Simulation summary

Formula	Symmetry	Theory	Average volume per atom [Å^3/atom]
SrRhSi$_2$	Cmcm	r2SCAN meta-GGA	19.6
Nb$_{18}$VGa$_{11}$	C2	GGA-PBEsol	16.5